First-principles data

compound; space group; method; In 5s orbital occupancy per atom; occupied In 5s band center relative to the Fermi level [eV]; In 5p orbital occupancy per atom; occupied In 5p band center relative to the Fermi level [eV]; Sn 5s orbital occupancy per atom; occupied Sn 5s band center relative to the Fermi level [eV]
Mg₂InSn; P4/mmm, No. 123; r2SCAN; 1.6; -5.31; 2.7; -3.20; 1.7; -7.21